Q: What does GGA-PBEsol give for Mg2ZnO3 (space group I4/mmm) (+0.5% biaxial strain in the (100) plane)?
A: The mean electron effective mass is 0.28 electron masses.

Task: estimate the GGA-PBEsol result for Na2HI (space group P4/mmm).
Answer: bulk modulus 17 GPa

Q: What does r2SCANh give for MgHg3Te4 (space group P-4m2)?
A: The calculated smallest direct gap is 0.752 eV.

Task: estimate the HSE06+D3 result for CB4Cl6O (space group R3m) (+4.5% [0001]/[11-20] shear strain) (remark: doubtful).
Answer: hole mass (harmonic mean over directions) 4.213 m_e

Q: What does GGA-PBEsol give for Mg3HgZnSe5 (space group R3m)?
A: The mean electron effective mass is 0.10 electron masses.

Task: estimate the PBEsol+U result for MgLuNi2P2 (space group P-3m1).
Answer: volume 14.9 Å³ per atom

Task: estimate the GGA-PBEsol result for Rb2VBr2I4 (space group I4/mmm).
Answer: volume 35.7 Å³ per atom

Q: What does MS-PBEl give for Pb4MgS2Se3 (space group R-3m)?
A: The calculated band gap is 0.55 eV.

Task: estimate the GGA-PBEsol result for argyrodite-type Li6PSe5Cl.
Answer: mean electron effective mass 0.30 electron masses

Task: estimate the GGA-PBEsol result for ZrWGe2Si2 (space group C2/m) (at 2.5 GPa).
Answer: density of states within about 0.2 eV of the Fermi level 0.305 states/eV per atom

Task: estimate the r²SCAN result for AsF3 (space group P63/mmc).
Answer: hole mass (harmonic mean over directions) 1.377 m_e and median energy of the optical transitions 6.909 eV

Q: What does r²SCAN give for PtAgCuAl (space group Pmmm)?
A: The volume is 14.4 Å³ per atom.